Computed values

Task: estimate the RPBE//rev-vdW-DF2 result for O transfer from adsorbed cyclo[CH(O)CH2CH2CHCHCH2CH2CH] to the Ru(0001) surface to form adsorbed cod (cod: 1,5-cyclooctadiene).
Answer: ETS − EIS, with the adsorbed reactant as initial state 0.74 eV